Calculations on Hf<sub>4</sub>Mn<sub>5</sub>NiSi<sub>2</sub> (space group Amm2) with r2SCAN yield a density of 10.25 g/cm³, an energy above competing phases of 42 meV/atom, a cohesive energy of 5.09 eV/atom and a states at Fermi level of 0.37 per eV per atom.

With r2SCAN, we obtain for K2Gd3YCl8 (space group P-1) a density of 4.07 g/cm³, an energy above competing phases of 18 meV/atom and a cohesive energy of 4.19 eV/atom.

With r²SCAN+rVV10, we obtain for Hf<sub>2</sub>S<sub>5</sub> (space group Cmcm) a density of 5.23 g/cm³, an energy above competing phases of 65 meV/atom and a cohesive energy of 5.61 eV/atom.

With r²SCAN+rVV10, we obtain for CuNi<sub>4</sub>Se<sub>5</sub> (space group C2/m) a density of 7.11 g/cm³, an energy above competing phases of 37 meV/atom, a cohesive energy of 4.03 eV/atom and a states at Fermi level of 0.20 per eV per atom.